DFT results

tungsten [Pm-3n], A15 structure, uniaxial tension along [110], all other stress components relaxed
functional: DFT (r2SCAN)
interatomic distance for the most elongated W–W neighbor pair under 12.5% tensile strain: 3.133 Å
interatomic distance for the most elongated W–W neighbor pair under 15% tensile strain: 3.187 Å